Calculated properties

Q: What does PBE0-D3(BJ)//ωB97X-D3(BJ) give for an intermediate of the gas-phase ligand exchange Ir(acac)(CO)2 + GeH4 → IrH(CO)2 + GeH3OC(CH3)(CHC(CH3)(O)) (singlet, whose only reacting bonds are the old Ir-O and the new Ir-H, off the path; acac: acetylacetonate) (remark: not checked against measurements)?
A: The enthalpy at 298 K with respect to the infinitely separated reactants is -31.1 kJ mol⁻¹.